RPBE//r2SCAN+rVV10 run on clean NiO(100), reaction NiCl2* + PMe3(g) → NiCl2(PMe3)* at a top Ni atom (originally bonded to 5 O), 1.38 nm² cell (remark: not checked against measurements) finished: reaction energy for uptake of the ligand = -0.52 eV
DD-PBE0 on HSE06 geometries run on 4H-SiC (P63mc), Sc on Si's site next to Sc on Si's site, 4H polytype, charge -1, spin 1/2, on the quasi-cubic site of Si and the quasi-cubic site of Si, about C1 symmetry, nucleus: Sc with 4 C at 2.09 to 2.14 Å, part of the defect, 2.09 Å from the atom with the most spin (remark: not checked against measurements) finished: scandium-45 quadrupole coupling constant (QCC) = -12.3 MHz
r2SCAN+rVV10//rev-vdW-DF2 run on adsorbed CHCCHCO on Al/Ru-terminated RuAl(110) (remark: the same calculation in rev-vdW-DF2 missed its lab check on binding energies; the slab's lower magnetic state isn't used) finished: adsorption Gibbs free energy ΔG_ads(T, p) at T = 200 °C and p = 10 Pa, harmonic approximation = -3.25 eV, adsorption Gibbs free energy ΔG_ads(T, p) at T = 300 °C and p = 10 Pa, harmonic approximation = -2.93 eV, adsorption Gibbs free energy ΔG_ads(T, p) at T = 400 °C and p = 10 Pa, harmonic approximation = -2.61 eV
ωB97M-V//ωB97X-D3(BJ) run on product complex of the gas-phase protolysis Ru(Me-amd)2(CO)2 + H2O2 → Ru(Me-amd)(OOH)(CO)2 + HMe-amd, singlet; HMe-amd: N,N'-dimethylacetamidine, Me-amd: N,N'-dimethylacetamidinate (remark: not checked against measurements) finished: H − H(separated reactants) at 298 K = -70.5 kJ/mol
r2SCAN on HSE06 geometries run on alpha-Al₂O₃ (R3̄c, no. 167), Al monovacancy complexed with Al-site C, charge +3, spin 5/2, about C1 symmetry, nucleus: C with 3 O at 1.28 to 1.29 Å, part of the defect, 6.87 Å from the atom with the most spin (remark: in a test radical the isotropic part was over 25% off the all-electron value) finished: ¹³C Fermi contact term a = -0.01 MHz, anisotropic ¹³C HFC A_aniso (A∥ = A_iso + 2A_aniso) = 0.18 MHz
r2SCAN with semicore states run on amorphous InGaZnO_x (In/Ga/Zn molar ratio 1/1/4), O atom (bonded to 1 In, 1 Ga and 2 Zn at 1.87 to 2.14 Å) (the higher in coupling of 2 such), defect-free, quenched sample 5 (remark: such values missed their lab check; a learned potential made the glass) finished: nuclear quadrupole coupling constant C_Q of ¹⁷O = 2.98 MHz
transition-state theory with Eckart tunneling on ωB97M-V//ωB97X-D3(BJ) run on gas-phase protolysis Pt(MeCp)(CH3)Cl2 + HCl → Pt(MeCp)Cl3 + CH4 (remark: this method missed its lab check on rates) finished: base-10 logarithm of the high-pressure-limit probability of reaction per collision at 100 °C = -27.2, base-10 logarithm of the high-pressure-limit probability of reaction per collision at 200 °C = -22.4, base-10 logarithm of the high-pressure-limit probability of reaction per collision at 300 °C = -19.3, base-10 logarithm of the high-pressure-limit probability of reaction per collision at 400 °C = -17.0
r2SCAN+rVV10 run on α-quartz SiO2(10-10) with 7.6 vicinal silanols per nm², after adsorbing 0.8 HF per nm², 1.31 nm² cell finished: valence band maximum of the slab's upper half relative to vacuum = -8.35 eV, lowest unoccupied state in the upper half of the slab, referenced to the vacuum level = -1.56 eV
r2SCAN run on amorphous Ga-Zn mixed oxide with a molar Ga-to-Zn ratio of 1:5, O atom (bonded to 4 Zn; 3.58 Å from the defect) at an O vacancy (charge 0; the missing O was bonded to 5 Zn; nearest metals Zn at 1.9 Å, Zn at 2.0 Å, Zn at 2.1 Å, Zn at 2.4 Å and Zn at 2.6 Å) (remark: not checked against measurements; a learned potential made the glass; with the core hole its sign may differ) finished: O 1s XPS binding energy shift (initial-state approximation) referenced to the mean of all O sites in the defect-free film = -0.13 eV, initial-state ΔBE(O 1s) vs. the same atom without the defect = -0.04 eV
r2SCAN+rVV10 run on amorphous Nb₂O₅ network, reaction Nb-O + H2S → Nb-SH + H-O of one molecule with one Nb-O bond, at one 3.39 Å bond picked for a low transition state, with the attacked Nb bonded to 5 O, and the leaving O to 2 Nb at angles of 113° and 134° to the bond (remark: a learned potential made the glass; other bonds change too; the attacked bond doesn't fully break; counted from a lower form of the glass) finished: ZPVE contribution to the reaction energy ΔEr (w.r.t. the gas-phase reactant and guest-free glass) = 0.17 eV
r2SCAN run on Ti₂N (P4₂/mnm, no. 136), Ga diffusion by exchange with a vacancy, on Ti's site, paired with a vacancy of Ti (remark: this method missed its lab check) finished: Q at fixed vacancy concentration = 1.90 eV
HSE06-D3(BJ)//r2SCAN+rVV10 run on otherwise clean GaAs(111)A 2×2 surface, reaction Cl* → Cl(g) (desorption of a radical) at a surface Ga atom, a neighbouring As bears nothing, 1.66 nm² cell (remark: not checked against measurements) finished: energy cost of desorption = 2.80 eV
LAK on r2SCAN geometries run on amorphous InGaZnO_x (In/Ga/Zn molar ratio 1/4/1), O atom (bonded to 1 In and 2 Ga at 1.83 to 2.35 Å), defect-free, quenched sample 5 (remark: such values missed their lab check; a learned potential made the glass; the sign means little, as η is near 1) finished: nuclear quadrupole coupling constant C_Q of ¹⁷O = -4.26 MHz
r2SCAN run on tetragonal perovskite BaTiO₃, Ti-site Be (remark: the perfect host is probably unstable at 0 K) finished: number of unpaired electrons in the +2 charge state = 0.0, number of unpaired electrons in the +1 charge state = 1, number of unpaired electrons in the 0 charge state = 0.0, number of unpaired electrons in the -2 charge state = 0.0
LDA on r2SCAN+rVV10 geometries run on vacuum-separated Hf₀.₅Zr₀.₅O₂ (001) slab containing 6 cation layers and constructed from the monoclinic structure (space group P21/c), Hf and Zr in alternate planes, 2×1 cell, bare, doped with 1 Y for Hf and 1 interstitial H per 53 Å² cell, dopants in the second cation layer at the face with the lower vacuum level before doping (remark: the same calculation in r2SCAN+rVV10 missed its lab check; includes a move of the H to the surface) finished: yttrium segregation energy with respect to the slab center (negative values favor segregation) = -0.807 eV per Y
G0W0@ωB97X-D3(BJ)//ωB97X-D3(BJ) run on gaseous Ru(CO)2(PH3), name: dicarbonyl(phosphine)ruthenium (remark: not checked against measurements) finished: ionization energy of occupied level 7, counted from the highest, degenerate levels grouped = 14.5 eV, ionization energy of occupied level 8, counted from the highest, degenerate levels grouped = 14.6 eV, ionization energy of occupied level 9, counted from the highest, degenerate levels grouped = 14.6 eV, ionization energy of occupied level 10, counted from the highest, degenerate levels grouped = 15.0 eV, ionization energy of occupied level 11, counted from the highest, degenerate levels grouped = 15.2 eV, ionization energy of occupied level 12, counted from the highest, degenerate levels grouped = 15.5 eV
BEEF-vdW on rev-vdW-DF2 geometries run on bare Cu(100), ordered monolayer of the carboxylic acid C12H25NO2 (R-COOH → RCOO* + ½ H2, R = 11-aminoundecyl) (remark: not checked against measurements; a small difference, which magnifies errors) finished: grafting energy per additional molecule between grafting densities of 3.94 and 4.51 nm⁻² (negative = favourable) = -3.0 eV, grafting energy per additional molecule between grafting densities of 4.51 and 5.26 nm⁻² (negative = favourable) = 0.1 eV
RPBE ΔSCF on r2SCAN+rVV10 geometries run on clean (111) surface of aluminum, O atom (bonded to 3 Al of the surface; one of 2 alike) of the adsorbed product of the step O2 → O* + O* (O2 dissociates at its O-O bond), coverage 0.91 per nm² (remark: its lab check passed, but had no case like this; the product may have lower forms) finished: O 1s core-level binding energy relative to EF (calibrated against one experimental peak) = 530.91 eV
rev-vdW-DF2//r2SCAN+rVV10 run on NH₂ on am-Ta₂O₅ with a surface OH concentration of 4.7×10¹⁴ cm⁻², coverage 0.79 per nm², intact (remark: not checked against measurements; one small patch, and a learned potential made the glass; the surface is metastable, as it has a lower form; at best metastable, as a reacted form is lower in r2SCAN+rVV10) finished: Ead (negative values indicate attraction to the surface) = -0.95 eV
r2SCAN+rVV10 run on one F atom on a free-standing h-BN sheet, one layer thick, with a 21.8° tilt boundary of pentagonal and heptagonal rings containing N–N bonds, the relaxed defect's two sides differ, and one is called the upper, where it lands from below finished: guest z-position relative to the sheet's mid-plane, positive upward = -1.96 Å, Bader charge q on the F atom = -0.85 e, magnetic moment in the PAW sphere of F = 0.02 Bohr magnetons, minimum interatomic distance d_min between guest fluorine and the sheet's boron = 1.41 Å, largest atomic shift in the 2D host lattice = 0.59 Å, total magnetization = 1 Bohr magnetons
PBE0-D3(BJ)//ωB97X-D3(BJ) run on gas-phase reaction of RuCl₂(CO)₂ with H₂O giving the oxidative-addition product RuH(OH)Cl₂(CO)₂ (remark: the same calculation in ωB97M-V missed its lab check on activation energies) finished: Δ‡H at 298 K (singlet PES, referenced to separated reactants) = 128.1 kJ/mol
HSE06 run on MgAl₂O₄ spinel (Fd3̄m, no. 227), Pd interstitial (remark: a lower state may be missing; less sure for a partly filled d or f shell; the host's gap may be too narrow; this method missed its lab check) finished: (+3/+2) level relative to the valence band maximum = 1.75 eV, (+3/+2) level's depth below the conduction band minimum = 5.43 eV, (+2/+1) level relative to the valence band maximum = 2.81 eV, (+2/+1) level's depth below the conduction band minimum = 4.37 eV, (+1/0) level relative to the valence band maximum = 4.06 eV, (+1/0) level's depth below the conduction band minimum = 3.13 eV
ωB97M-V//r2SCAN+rVV10 run on clean (110)-oriented InP surface, neutral B atom on In's site, 1.47 nm² cell (remark: r2SCAN+rVV10 missed its lab check) finished: E(top layer) − E(layer 6) = -0.47 eV, 6th-to-2nd-layer segregation energy, negative when segregation is favoured = -0.32 eV, segregation energy from the sixth atomic layer to the third atomic layer, negative if favourable = -0.09 eV, E_seg(6→4), negative = favourable = -0.05 eV
a collision-limit estimate on ωB97M-V//PBE0-D3(BJ) run on gas-phase reaction Pt(C5Me5)2 → Pt(C5Me5) + C5Me5 (remark: not checked against measurements) finished: log10(k∞,max/s⁻¹) at 200 °C = -16.2, log10(k∞,max/s⁻¹) at 300 °C = -9.8, log10(k∞,max/s⁻¹) at 400 °C = -5.2